Simulation summary

Q: What does r²SCAN give for the Va_Ba[0] defect in barium tungsten oxide Ba3W2O9 (space group R-3c) (barium chemical potential at its upper limit)?
A: The change of net moment is 0.0 μB.

Q: What does r²SCAN give for the Va_Ge[0] defect in Sr3Ga3Ge2SbO14 (space group P321) (germanium chemical potential at its upper limit)?
A: The change of net moment is 0.0 μB.